Calculated properties

DFT (PBEsol) predicts that polar o-Hf0.5Zr0.5O2 with 12.5% of the cations replaced by Ti ((111) film at -2% biaxial strain, one quasi-random Hf14Zr14Ti4O64 cell, single domain, axis 1 the long one and 3 along the polarization as counted from fluorite) (remark: not checked against measurements) has an elastic constant C44 of 83 GPa, an elastic constant C55 of 91 GPa and an elastic constant C66 of 130 GPa.

DD-PBE0 on HSE06 geometries gives Fe at the La position (Fe_La) in hexagonal lanthanum(III) oxide in No. 164 (charge +3, spin 2, about C1 symmetry, nucleus: O with 1 Fe at 1.71 Å and 3 La at 2.47 to 2.50 Å, 1.71 Å from the atom with the most spin) (remark: this charge is never the stable one; a lower, rearranged state exists) an isotropic ¹⁷O hyperfine coupling a of -5.57 MHz, an axial ¹⁷O hyperfine coupling b (A∥ = a + 2b) of 6.95 MHz, a quadrupole coupling eQVzz/h of ¹⁷O of -8.97 MHz and a net spin on the atom (in its Voronoi cell) of 0.019 electrons.

rev-vdW-DF2 predicts that the reaction [CH3][N]1[SiH]2[N]([CH3])[C]12[CH3]* → cyclo[C(CH3)N(CH3)SiHN(CH3)]* on Co(0001) (remark: it probably has a faster way to split; an earlier saddle may be higher; further bonds break past the saddle) has a Si-C distance in the transition state (breaking bond) of 2.55 Å, a magnitude of the transition state's imaginary frequency (rigid slab) of 164 cm-1, a net Bader charge on the adsorbate in the transition state of -0.17 e and a zero-point correction to the forward barrier of 0.01 eV.

rev-vdW-DF2 with HSE06 band edges predicts that vanadium at the Si position in silicon carbodiimide nitride (Si2CN4) in No. 41 (with the pure elements as reservoirs) (remark: not checked against measurements) has a formation energy with Fermi level in mid gap of 1.75 eV and a most stable charge with Fermi level in mid gap of 0.00 e.

hybrid DFT (HSE06) gives S at the O position (S_O) in alpha-quartz germanium oxide (charge +1, spin 1/2, about C1 symmetry, nucleus: O with 2 Ge at 1.74 to 1.75 Å, 2.98 Å from the atom with the most spin) (remark: a lower, rearranged state exists) a principal ¹⁷O hyperfine value (smallest in size) of -5.14 MHz, a principal ¹⁷O hyperfine value (middle in size) of -5.15 MHz, a principal ¹⁷O hyperfine value (largest in size) of -19.2 MHz and a core-polarization part of the isotropic ¹⁷O hyperfine coupling of 3.66 MHz.

TASK on r²SCAN geometries predicts that SiC (polytype 3C, space group F-43m, dopant Tl, C-site dopant occupancy 3.12%, concentration 1.5×10²¹ cm⁻³) (periodic array of neutral dopants, at the undoped r2SCAN lattice, no spin-orbit coupling) (remark: not checked against measurements) has a shift of the valence band edge on doping (aligned at the host's cores) of -0.286 eV, a spectral weight kept by the valence band edge of 80 %, a share of the valence band edge on Tl of 1.7 % and a spin splitting of the valence band edge (minority minus majority) of 0.030 eV.

ωB97M-V/SMD//B3LYP-D4 predicts that the second transition state in the aqueous cleavage of the Si-Si bond of Si(OH)3-SiH(SiH3)2 (a cluster model of silicon) by OH⁻ (3 further explicit waters, etchant at 1 mol/L, associative path; at this point: Si-Si breaks) has a Si-Si Wiberg bond order (bond to the leaving group) of 0.49, an intrinsic atomic orbital charge on the central Si of 1.73 e and an intrinsic atomic orbital charge on the leaving Si of -0.29 e.

optB88-vdW//rev-vdW-DF2 predicts that atomic Cl adsorbed on Ni-terminated δ-Ni2Si(100) (axes b < a < c) precovered with 5.7 Cl per nm² (1.05 nm² cell) (remark: the same calculation in rev-vdW-DF2 missed its lab check on clean surfaces) has an adsorption energy (negative if bound) of -3.17 eV and a change in adsorption energy from the clean surface (positive if weaker) of 0.33 eV.

ωB97M-V/SMD//B3LYP-D4 predicts that the second TS for breaking the Si-Si bond of Si(OH)3-Si(SiH3)3 (model cluster for silicon) by water in water (3 further explicit waters, in pure water, associative path; at this point: Si-Si breaks and H transfer) has a Si-Si Wiberg bond order (bond to the leaving group) of 0.20, an intrinsic atomic orbital charge on the central Si of 1.88 e and an intrinsic atomic orbital charge on the leaving Si of -0.55 e.

r²SCAN molecular dynamics predicts that one impact of a neutral 15 eV Ar atom on clean (0001)-oriented ruthenium surface (incident along the normal, on a line that passes 0.77 Å from Ru at the top and 1.30 Å from Ru 2.0 Å below the top, slab at 0 K, depths below the host's highest atom, negative above it) (remark: one trajectory, not a mean) has a depth of the projectile (at 1.3 fs) of -4.04 Å, a depth of the projectile (at 8.9 fs) of -3.39 Å, a depth of the projectile (at 16.6 fs) of -2.74 Å, a depth of the projectile (at 24.3 fs) of -2.09 Å, a depth of the projectile (at 35.2 fs) of -1.37 Å and a depth of the projectile (at 52.2 fs) of -1.46 Å.

r²SCAN+rVV10 predicts that the reaction Si-O + HCl → Si-Cl + H-O of one molecule with one Si-O bond in amorphous SiOₓ with x = 1.5 (modelled as Si44O66) (at one 1.63 Å bond picked as typical, with the attacked Si bonded to 3 O and 1 Si, and the leaving O to 2 Si at an angle of 146° to the bond, with the molecule beside it, before it reacts) (remark: the glass is a bond-switching model) has a distance from the attacked Si to the leaving O of 1.64 Å, a distance from the attacked Si to the molecule's Cl of 3.25 Å, a distance from the molecule's Cl to the transferred H of 1.30 Å and a distance from the leaving O to the transferred H of 3.67 Å.

r²SCAN molecular dynamics predicts that one impact of a neutral 5 eV F atom on bare TiN(100) (incident along the normal, on a line that passes 1.08 Å from N at the top and 1.12 Å from Ti 0.2 Å below the top, slab at 0 K, depths below the host's highest atom, negative above it) (remark: the total energy wasn't well conserved; one trajectory, not a mean) has a kinetic energy of the projectile (at 50.8 fs) of 3.04 eV, a kinetic energy of the projectile (at 62 fs) of 3.22 eV, a kinetic energy of the projectile (at 86.3 fs) of 2.12 eV, a kinetic energy of the projectile (at 122.5 fs) of 0.76 eV, a kinetic energy of the projectile (at 228.9 fs) of 0.15 eV and a kinetic energy of the projectile (at 304.7 fs) of 0.52 eV.

PBEsol on rescaled r²SCAN geometries predicts that the Al_Cu–Mo_Cu defect pair in copper (Cu) in No. 225 (108-site supercell) (remark: the same calculation in r2SCAN missed its lab check on indium's pairs in Cu and Ag) has a binding energy (of the most stable configuration found, positive if they attract) of 0.066 eV.

BEEF-vdW on rescaled rev-vdW-DF2 geometries predicts that N out-diffusion at the stepped Rh(211) surface (the most weakly bound atom of an adsorbed layer of 5.6 N atoms/nm² (4 per cell), with the others left on the surface, from its most stable site up to 2.15 Å deep to that on the surface) (remark: not checked against measurements) has an overall barrier (without zero-point energy) of 0.25 eV.

r²SCAN molecular dynamics predicts that the recoil ejection of Hf from the surface of hydroxylated monoclinic HfO2(001), with 7.6 bridging OH per nm², then modified (OH replaced by F: 0.9 per nm²) (kick along the outward normal to the Hf atom, which has 5 Hf-O and 1 Hf-F bonds to the surface and lies 1.75 Å below the highest atom, 1.06 nm² cell at 0 K, one trajectory after a recoil of 17.22 eV, the departing fragment being the kicked atoms with any ligands that hung on them, less any that have broken away) (remark: may be off, as the trajectory didn't conserve energy well) has a rise of the departing fragment (at 13.3 fs) of 0.56 Å, a rise of the departing fragment (at 25.3 fs) of 1.01 Å, a rise of the departing fragment (at 40.3 fs) of 1.50 Å, a rise of the departing fragment (at 58.3 fs) of 2.03 Å, a rise of the departing fragment (at 77.8 fs) of 2.52 Å and a rise of the departing fragment (at 103.3 fs) of 3.01 Å.

G0W0@ωB97X-D3(BJ)//ωB97X-D3(BJ) gives gaseous GeMe(OH)2 (name: dihydroxo(methyl)germanium) (remark: not checked against measurements) a binding energy of occupied level 13 (counted from the highest, with levels of like energy grouped) of 22.9 eV, a binding energy of occupied level 14 (counted from the highest, with levels of like energy grouped) of 30.5 eV and a binding energy of occupied level 15 (counted from the highest, with levels of like energy grouped) of 31.0 eV.